Q: What does DFT (r2SCAN) give for the (10-2) surface plane of CuZn₂IrO₆ (space group P2₁/c) (terminated by half a layer of Cu, with O beneath)?
A: The outer atoms move out from slab middle (Cu) is -1.09 Å.

Task: estimate the DFT (r2SCAN) result for the (001) surface plane of NbRh₂Cu (space group P4/mmm) (terminated by half a layer of Rh, with NbCu beneath).
Answer: outer atoms move out from slab middle (Rh) -0.16 Å

Q: What does DFT (r2SCAN) give for the (001) surface plane of Ruddlesden-Popper SrLa₂Al₂O₇ (space group I4/mmm) (O-terminated, with La beneath)?
A: The outer atoms move out from slab middle (O) is -0.12 Å.

Task: estimate the DFT (r2SCAN) result for the (310) surface plane of beta-Zr (space group Im-3m) (terminated by half a layer of Zr, with Zr beneath).
Answer: outer atoms move out from slab middle (Zr) -0.40 Å

Task: estimate the DFT (r2SCAN) result for the (211) surface of Ti3AuH3 (space group Pm-3n) (ending in TiH over TiAuH).
Answer: outer atoms move out from slab middle (Ti) -0.29 Å and outer atoms move out from slab middle (H) 0.22 Å

Q: What does DFT (r2SCAN) give for the (100) surface plane of YNiBC (space group P4/nmm) (YNiBC-terminated, with YNiBC beneath)?
A: The outer atoms move out from slab middle (Y) is -0.11 Å, the outer atoms move out from slab middle (Ni) is -0.19 Å, the outer atoms move out from slab middle (B) is -0.13 Å and the outer atoms move out from slab middle (C) is -0.04 Å.

Task: estimate the DFT (r2SCAN) result for the (103) surface of AgInSbS4 (space group Imma) (ending in half a plane of Sb over 3 S).
Answer: outer atoms move out from slab middle (Sb) -0.34 Å

Q: What does DFT (r2SCAN) give for the (100) surface plane of SrAu₂Al (space group Pnma) (Au-terminated, with SrAu beneath)?
A: The outer atoms move out from slab middle (Au) is -0.08 Å.

Task: estimate the DFT (r2SCAN) result for the (101) surface of YOF (space group Pnma) (ending in Y over F).
Answer: outer atoms move out from slab middle (Y) -0.28 Å

Task: estimate the r2SCAN+U+rVV10 result for the (001) surface plane of CoC₂O₄·2H₂O (space group C2/c) (terminated by 2 O, with CH₂, pattern: 1 of 2 that end so beneath).
Answer: outer atoms move out from slab middle (O) 0.03 Å

Task: estimate the DFT (r2SCAN) result for the (100) surface plane of ThRh₄B₄ (space group P4₂/nmc) (terminated by half a layer of Rh, with B beneath).
Answer: outer atoms move out from slab middle (Rh) -0.14 Å

Task: estimate the DFT (r2SCAN) result for the (210) surface plane of TaIrSi (space group Pnma) (Si-terminated, with Ta beneath).
Answer: outer atoms move out from slab middle (Si) 0.04 Å

Task: estimate the r2SCAN+rVV10 result for the (110) surface plane of Ba₂As (space group I4/mmm) (terminated by half a layer of Ba, with BaAs beneath).
Answer: outer atoms move out from slab middle (Ba) 0.12 Å

Q: What does DFT (r2SCAN) give for the (001) surface plane of SrHg₂ (space group Imma) (terminated by 2 Hg, with Sr beneath)?
A: The outer atoms move out from slab middle (Hg) is 0.03 Å.

Task: estimate the r2SCAN+rVV10 result for the (001) surface plane of Tl₂HfSe₃ (space group P2₁/m) (terminated by half a layer of Tl, with Se beneath).
Answer: outer atoms move out from slab middle (Tl) -0.18 Å

Task: estimate the DFT (r2SCAN) result for the (001) surface plane of Ba₂B₂O₅ (space group P2₁/c) (O-terminated, with Ba beneath).
Answer: outer atoms move out from slab middle (O) 0.00 Å

Q: What does DFT (r2SCAN) give for the (101) surface plane of MgIn (space group P4/mmm) (MgIn-terminated, with MgIn beneath)?
A: The outer atoms move out from slab middle (Mg) is 0.01 Å and the outer atoms move out from slab middle (In) is 0.04 Å.

Q: What does r2SCAN+rVV10 give for the (0001) surface of Ag2PtF6 (space group R-3) (ending in 3 F over Ag)?
A: The outer atoms move out from slab middle (F) is 0.01 Å.

Q: What does DFT (r2SCAN) give for the (100) surface of Mg(OH)F (space group Pnma) (ending in O over H)?
A: The outer atoms move out from slab middle (O) is 0.17 Å.

Task: estimate the DFT (r2SCAN) result for the (001) surface plane of CaTi₂F₁₀ (space group C2) (terminated by half a layer of F, with F and TiF beneath).
Answer: outer atoms move out from slab middle (F) 0.03 Å

Task: estimate the r2SCAN+rVV10 result for the (10-10) surface plane of Ge₂Te₃ (space group P-31m) (terminated by 2 Te, with Ge beneath).
Answer: outer atoms move out from slab middle (Te) 0.33 Å

Q: What does DFT (r2SCAN) give for the (10-10) surface plane of Ba₂La₃Si₇ (space group P-62m) (Si-terminated, with Ba beneath)?
A: The outer atoms move out from slab middle (Si) is -0.23 Å.

Q: What does r2SCAN+U give for the (0001) surface of Na14Mn2O9 (space group P-3) (ending in 3 Na over 3 O)?
A: The outer atoms move out from slab middle (Na) is 0.01 Å.

Q: What does DFT (r2SCAN) give for the (021) surface plane of CaPtGa₂ (space group Cmcm) (Ca-terminated, with Ga beneath)?
A: The outer atoms move out from slab middle (Ca) is -0.09 Å.